Computed values

[r2SCAN on r2SCAN+rVV10 geometries] monoclinic HfO2(001) hydroxylated to 7.6 bridged OH groups/nm², reacted Hf(NMe2)4 (turned into C8H25HfN4 (with H from the slab, on Hf and O)), surface concentration Γ = 0.95 nm⁻² (remark: other products may be lower): change in vacuum level on adsorption (after minus before) = -0.91 eV
[r2SCAN+rVV10] α-cristobalite SiO2(101) with a single-silanol surface concentration of 4.9 × 10¹⁴ cm⁻², reaction O-H* + TiF4 → O-TiF3* + HF (first ligand exchange), cell area 1.63 nm²: E_HOMO (slab, vs. vacuum, before reaction) = -8.31 eV, position of the initial slab's lowest empty electronic state relative to E_vac = -1.59 eV, outward dipole moment of the cell at the transition state relative to the unreacted surface = -0.37 e Å
[HSE06-D3(BJ)//r2SCAN+rVV10] bare bixbyite In2O3(111), etch step CHF3(g) → CHF2 (on 1 O) + F (on 2 In) (CHF3 breaking its C-F bond), 1.78 nm² cell (remark: not checked against measurements): ΔE‡ relative to the adsorbed reactants = 2.10 eV, TS energy relative to isolated reactants = 1.60 eV, backward activation energy E_a,b = 3.65 eV, overall energy barrier (largest rise from any state to a later one) = 2.10 eV
[DFT (r2SCAN)] a-InGaO (In:Ga = 1:1), 13 O atoms (those within 4 Å of the defect) at an O vacancy holding two H (charge 0; as two H on metals; the missing O was bonded to 1 In and 2 Ga; nearest metals Ga at 1.9 Å, Ga at 2.0 Å, In at 2.2 Å, In at 3.5 Å and Ga at 3.7 Å) (remark: not checked against measurements; a learned potential made the glass): initial-state ⟨E_B(defect) − E_B(no defect)⟩ for the O 1s level of the same atoms = 0.00 eV
[LAK on r2SCAN geometries] a-InGaZnO4 cooled at a rate of 3 × 10¹² K/s, O atom (bonded to 2 In, 1 Ga and 1 Zn at 1.88 to 2.32 Å), melt-quench model no. 5, without defects (remark: such values missed their lab check; a learned potential made the glass; the sign means little, as η is near 1): C_Q (e²qQ/h) of ¹⁷O = -3.39 MHz
[HSE06-D3(BJ)//r2SCAN+rVV10] model native oxide of Cu: Cu2O(100), bridging OH coverage 5.6 per nm², inhibitor layer of acetic acid (bound by AcOH + OH* → C2H3O2* + H2O), surface cell area 1.43 nm² (remark: r2SCAN+rVV10 missed its lab check on layers' densities and losses): reaction energy per added molecule from 4.2 to 4.9 per nm² = -0.21 eV, reaction energy per added molecule from 4.9 to 5.6 per nm² = -0.07 eV
[scalar-relativistic CCSD(T)] isolated S⁰–Re⁰ atom pair, energies in the center-of-mass system, classical scattering by the repulsive branch of the lowest state identified (remark: not checked against measurements): diffusion cross-section Q⁽¹⁾ at E = 100 eV = 4.02 Å², diffusion cross-section Q⁽¹⁾ at E = 300 eV = 2.53 Å², diffusion cross-section Q⁽¹⁾ at E = 1000 eV = 1.35 Å², diffusion cross-section Q⁽¹⁾ at E = 3000 eV = 0.690 Å²
[PBEsol on r2SCAN+rVV10 geometries] substrate-free ZrO2 film 16 cation layers thick, cut parallel to the (100) plane of the tetragonal P42/nmc crystal, 3.6 x 3.6 x 5.2 Å reference cell for hkl, uncovered surfaces (remark: not checked against measurements): surface energy (mean of both faces) = 1.28 J m-2, E − E(bulk monoclinic P21/c) = 265.4 meV per cation, ΔE_bulk of the parent phase relative to the m-phase (P21/c) = 78.7 meV per cation, absolute electrostatic potential energy difference between the vacuum regions on either side of the slab = 0.00 eV
[r2SCAN+rVV10] SiMe2(NMe2)2 adsorbed on Co(0001), with a full layer of H in fcc hollows, coverage 1.19 per nm², reacted: SiC6H19N2 (with H from the surface, unbound) (remark: not checked against measurements; other products may be lower): reaction energy for chemisorption from the gas, with reaction at the surface (negative = exothermic) = -0.81 eV
[DFT (PBEsol)] aluminum at the coincidence-lattice interface between the (110) face of Mo and the (0001) face of Ru, 1 solute per 1.05 nm², 15:16 surface unit cell match, twist angle 24.7°, Ru strain 3% and 0.9% (remark: not checked against measurements; an idealized interface, with no sites tried inside the Ru): impurity segregation energy from substitutional solution in bulk molybdenum, energetically most favourable site (negative if bound) = -0.22 eV
[PBEsol on HSE06 geometries] corundum (aluminum(III) oxide), Al_i center, charge -2, spin 1/2, about C3 symmetry, nucleus: Al with 3 O at 1.89 Å, part of the defect and with the most spin (remark: the state is in doubt): e²qQ/h of ²⁷Al = -27.0 MHz, N↑ − N↓ in the atom's Voronoi cell = 0.314 electrons
[rev-vdW-DF2] reaction Ru(Me-amd)(CO)2* → Ru(CO)2* + Me-amd* on Ru/Si-terminated CsCl-type RuSi(110), Me-amd: N,N'-dimethylacetamidinate (remark: this method missed its lab check; the saddle has no imaginary mode on a rigid slab; the surface itself rearranges): E_TS − E_IS, with the adsorbed reactant as initial state = 0.61 eV
[PBE0-D3(BJ)//ωB97X-D3(BJ)] gas-phase dissociative electron attachment e⁻ + GaMe2(OSiMe3) → GaMe(OSiMe3)⁻ + CH3 (remark: not checked against measurements): thermodynamic threshold (T = 0 K) = 1.60 eV
[HSE06 on r2SCAN+rVV10 geometries] o-ZrO2 (Pca21) with 6.25 cation % La filled layer by layer into adjacent cation planes stacked along [001] and compensating vacancies at 1.56% of the O positions, homogeneous switching, Pca2_1 → Pbcm → Pca2_1 with O crossing the cation planes, stress-free Zr30La2O63 cell (remark: not checked against measurements): energy barrier to polarisation reversal, ΔE_b = 138.1 meV per formula unit
[RPBE on rescaled r2SCAN geometries] scandium trialuminide (space group Pm-3m), V_Al–O complex, 3 Al and 2 Sc around the oxygen atom (remark: not checked against measurements): binding energy E_b between the vacancy and the O interstitial (zero-point vibrations omitted, positive if binding is favourable) = 0.32 eV, E_b(O–vacancy) for interstitial O (positive = bound, incl. r²SCAN ZPE) = 0.34 eV
[RPBE ΔSCF on r2SCAN+rVV10 geometries] clean Si-Co-Si trilayer-terminated CoSi2(111), N atom (in C2H6N; bonded to 2 C, and to Si of the surface) of reacted Ta(NMe2)5 (split into C8H24N4Ta (on Co and Si) and C2H6N (on Si)), surface concentration Γ = 0.91 nm⁻² (remark: not checked against measurements; other products may be lower): ΔBE(N 1s) vs. the mean BE of inequivalent N atoms bonded to 2 C and Ta in Ta(NMe2)5(g), after adding the work function Φ of the adsorbate-free surface = 0.28 eV